First-principles data

[r²SCAN ΔSCF on r²SCAN+rVV10 geometries] hydroxylated monoclinic ZrO2(001), with 7.5 bridging OH per nm², C atom (in C7H11HfN; bonded to H, 2 C and Hf; one of 5 alike) of the adsorbed product of the step O-H* + O-Hf(C5H5)(NMe2)2* → (O)2Hf(C5H5)(NMe2)* + HNMe2 (earlier: HfCp(NMe2)3 binds at O-H and loses NMe2 as HNMe2), coverage 0.93 per nm² (remark: its lab check passed, but had no case like this; the product may have lower forms): C 1s core ionization energy (relative to the vacuum level of the surface with no adsorbate, calibrated using one experimental peak) = 289.67 eV
[HSE06 ΔSCF on r²SCAN+rVV10 geometries] bare alpha-Al₂O₃ (0001), C atom (in C11H10Co2O5; bonded to 3 H and C; one of 3 alike) of the adsorbed product of the step CCTBA → CO* + C11H10Co2O5* (CCTBA dissociates at its Co-C bond), 0.73 nm⁻² coverage (remark: its lab check passed, but had no case like this; the product may have lower forms): C 1s core ionization energy (relative to the vacuum level of the surface with no adsorbate, calibrated using one experimental peak) = 289.81 eV